crystal, space group, system, theory, result
CuCo2Pd, P4mm, -, LDA (VWN), electronic density of states near the Fermi level (within about 0.2 eV) 0.931 states/eV per atom; avg. Fermi velocity v_F 3.168 10⁵ m/s; spin polarization near E_F -60.33 %; largest single-site spin moment (m_max) 1.755 μB
Cd3B2Pb3C2, P-6m2, at 16 GPa, SCAN, electronic density of states near the Fermi level (within about 0.2 eV) 0.297 states/eV per atom